First-principles data

1. CaPb3Cu4As4F4 in I4mm: DFT-LDA (remark: doubtful: it includes the strain energy of another functional's geometry) formation energy -1.1 eV atom⁻¹
2. ordered In₀.₂₅Ga₀.₇₅Se in P2/m, ultrathin sheet, 1 ML: PBEsol+D3(BJ) (remark: doubtful: it includes the strain energy of another functional's geometry) formation energy -0.4 eV atom⁻¹
3. RuPd3Ge4 in Pm: optPBE-vdW formation energy -0.4 eV atom⁻¹
4. Co₅Rh₃Ir₂ in P3m1: hybrid DFT (HSE06) (remark: doubtful: the cell isn't fully relaxed) formation energy -0.1 eV atom⁻¹
5. Cu₃Ti₃Ta in P6mm: DFT (PBEsol) formation energy 0.0 eV atom⁻¹
6. IrCo₅Nb₂ in I4/mmm: RPA@r2SCAN formation energy -0.2 eV atom⁻¹
7. TiTa2Ge3Si3 in C2: DFT (PBEsol) formation energy -0.5 eV atom⁻¹
8. Zn₃Cd₂S₃Se₂ in Imm2: DFT (PBEsol) formation energy -0.7 eV atom⁻¹
9. IrHfGe in P6₃mc: r2SCAN+SOC (remark: doubtful: it includes the strain energy of another functional's geometry) formation energy -0.8 eV atom⁻¹
10. full-Heusler Ru₂TiGe: WC (remark: doubtful: it includes the strain energy of another functional's geometry) formation energy -0.7 eV atom⁻¹
11. Sc3Pd2PtSn3 in P-6: PET-OMAD-S (machine-learned potential) formation energy -1.0 eV atom⁻¹
12. Y6BiSe5 in C2/m: DFT (PBEsol) formation energy -1.7 eV atom⁻¹